First-principles data

Compound, Symmetry, System, Functional, Result
Na2La2Fe2Cl3, No. 164, -, "PBEsol, harmonic", "lowest Γ-point optical phonon frequency (PBEsol, negative if imaginary) 48 cm-1; PBEsol wavenumber of the highest mode at q = 0 with no LO-TO correction 267 cm-1; minimum phonon wavenumber over wave vectors that double the unit cell (DFT-PBEsol, negative when imaginary) 19 cm-1; PBEsol minimum phonon frequency ω_min (negative if imaginary, otherwise set to 0) 0 cm-1; highest phonon frequency calculated with PBEsol 267 cm-1; average phonon frequency (PBEsol) 134 cm-1"
CsCu2As, No. 227, element: Cs, "PBEsol, harmonic", "lowest Γ-point optical phonon frequency (PBEsol, negative if imaginary) -17 cm-1; PBEsol wavenumber of the highest mode at q = 0 with no LO-TO correction 348 cm-1; minimum phonon wavenumber over wave vectors that double the unit cell (DFT-PBEsol, negative when imaginary) -43 cm-1; PBEsol minimum phonon frequency ω_min (negative if imaginary, otherwise set to 0) -43 cm-1; highest phonon frequency calculated with PBEsol 349 cm-1"